DFT results

We ran AMSET (r2SCAN's bands fitted to HSE06's, with spin-orbit coupling) on BaSe$_2$S (space group P2$_1$) (temperature: 300, bands: hse06, carriers: holes, doping: 19) and found that its AMSET thermopower at 300 K for 10¹⁹ cm⁻³ hole doping is 411 uV/K, its p-type PF_max (AMSET, 300 K) is 12.1 μW/(cm K²), its doping-optimised p-type AMSET power factor along the most favourable axis at 300 K is 22.9 μW/(cm K²), its ratio of the maximum p-type power factor along the best axis to the worst-axis power factor at the same carrier concentration (AMSET, 300 K) is 3.7 and its peak p-type ZT at 300 K with an assumed lattice thermal conductivity is 0.28.
When AgZnGaS$_3$ (space group C222) (temperature: 300, bands: hse06, carriers: holes, doping: 19) is calculated with AMSET without the carriers' screening of phonons (r2SCAN's bands fitted to HSE06's, with spin-orbit coupling), the AMSET thermopower at 300 K for 10¹⁹ cm⁻³ hole doping is 347 uV/K, the p-type PF_max (AMSET, 300 K) is 6.15 μW/(cm K²), the doping-optimised p-type AMSET power factor along the most favourable axis at 300 K is 6.8 μW/(cm K²) and the ratio of the maximum p-type power factor along the best axis to the worst-axis power factor at the same carrier concentration (AMSET, 300 K) is 1.2.
We ran AMSET (r2SCAN's bands fitted to HSE06's, with spin-orbit coupling) on Na$_5$CuI$_4$ (space group I4/mmm) (temperature: 300, bands: hse06, carriers: holes, doping: 19) and found that its AMSET thermopower at 300 K for 10¹⁹ cm⁻³ hole doping is 297 uV/K.
We ran AMSET without the carriers' screening of phonons (r2SCAN's bands fitted to HSE06's, with spin-orbit coupling) on AcAs (space group Fm-3m) (temperature: 300, bands: hse06, carriers: holes, doping: 19) and found that its AMSET thermopower at 300 K for 10¹⁹ cm⁻³ hole doping is 220 uV/K, its p-type PF_max (AMSET, 300 K) is 11.9 μW/(cm K²), its doping-optimised p-type AMSET power factor along the most favourable axis at 300 K is 11.9 μW/(cm K²), its ratio of the maximum p-type power factor along the best axis to the worst-axis power factor at the same carrier concentration (AMSET, 300 K) is 1.0 and its peak p-type ZT at 300 K with an assumed lattice thermal conductivity is 0.20.
We ran AMSET without the carriers' screening of phonons (r2SCAN's bands fitted to HSE06's, with spin-orbit coupling) on TeSe (space group P1) and found that its AMSET thermopower at 300 K for 10¹⁹ cm⁻³ hole doping is 248 uV/K, its inverse hole lifetime due to polar phonons in the impurity-free crystal at 300 K is 19.0 per ps, its polar optical phonon (POP) fraction of intrinsic hole scattering at 300 K is 62 % and its p-type conductivity at p = 10¹⁹ cm⁻³ and 300 K (AMSET) is 256 S/cm.
We ran AMSET (r2SCAN's bands fitted to HSE06's, with spin-orbit coupling) on Sc2SeS2 (space group Fddd) (temperature: 300, bands: hse06, carriers: holes, doping: 19) and found that its AMSET thermopower at 300 K for 10¹⁹ cm⁻³ hole doping is 190 uV/K, its p-type PF_max (AMSET, 300 K) is 6.2 μW/(cm K²), its doping-optimised p-type AMSET power factor along the most favourable axis at 300 K is 10.2 μW/(cm K²), its ratio of the maximum p-type power factor along the best axis to the worst-axis power factor at the same carrier concentration (AMSET, 300 K) is 3.3 and its peak p-type ZT at 300 K with an assumed lattice thermal conductivity is 0.14.
We ran AMSET (r2SCAN's bands fitted to HSE06's, with spin-orbit coupling) on chalcopyrite CdGeP$_2$ (space group I$\bar{4}$2d) (temperature: 300, bands: hse06, carriers: holes, doping: 19) and found that its AMSET thermopower at 300 K for 10¹⁹ cm⁻³ hole doping is 190 uV/K, its p-type PF_max (AMSET, 300 K) is 16.1 μW/(cm K²), its doping-optimised p-type AMSET power factor along the most favourable axis at 300 K is 17.4 μW/(cm K²), its ratio of the maximum p-type power factor along the best axis to the worst-axis power factor at the same carrier concentration (AMSET, 300 K) is 1.2 and its peak p-type ZT at 300 K with an assumed lattice thermal conductivity is 0.26.
When MgCdSe$_2$ (space group Pna2$_1$) (temperature: 300, bands: hse06, carriers: holes, doping: 19) is calculated with AMSET without the carriers' screening of phonons (r2SCAN's bands fitted to HSE06's, with spin-orbit coupling), the AMSET thermopower at 300 K for 10¹⁹ cm⁻³ hole doping is 348 uV/K, the p-type PF_max (AMSET, 300 K) is 3.7 μW/(cm K²), the doping-optimised p-type AMSET power factor along the most favourable axis at 300 K is 3.8 μW/(cm K²), the ratio of the maximum p-type power factor along the best axis to the worst-axis power factor at the same carrier concentration (AMSET, 300 K) is 1.1 and the peak p-type ZT at 300 K with an assumed lattice thermal conductivity is 0.10.
When Mg4GeSi (space group R-3m) (temperature: 300, bands: hse06, carriers: holes, doping: 19) is calculated with AMSET without the carriers' screening of phonons (r2SCAN's bands fitted to HSE06's, without spin-orbit coupling), the AMSET thermopower at 300 K for 10¹⁹ cm⁻³ hole doping is 343 uV/K, the p-type PF_max (AMSET, 300 K) is 38.2 μW/(cm K²), the doping-optimised p-type AMSET power factor along the most favourable axis at 300 K is 38.4 μW/(cm K²), the ratio of the maximum p-type power factor along the best axis to the worst-axis power factor at the same carrier concentration (AMSET, 300 K) is 1.0 and the peak p-type ZT at 300 K with an assumed lattice thermal conductivity is 0.74.
When chalcopyrite BeSnP$_2$ (temperature: 300, bands: hse06, carriers: holes, doping: 19) is calculated with AMSET (r2SCAN's bands fitted to HSE06's, with spin-orbit coupling), the AMSET thermopower at 300 K for 10¹⁹ cm⁻³ hole doping is 264 uV/K, the p-type PF_max (AMSET, 300 K) is 30.5 μW/(cm K²), the doping-optimised p-type AMSET power factor along the most favourable axis at 300 K is 30.9 μW/(cm K²), the ratio of the maximum p-type power factor along the best axis to the worst-axis power factor at the same carrier concentration (AMSET, 300 K) is 1.0 and the peak p-type ZT at 300 K with an assumed lattice thermal conductivity is 0.48.